DFT results

With r²SCAN+rVV10, we obtain for the (101) surface of BiCdSe2Br [Pnma] an E_vac − E_CBM (semilocal DFT) of 4.40 eV and a semi-local DFT ionization potential (IP) of 6.23 eV.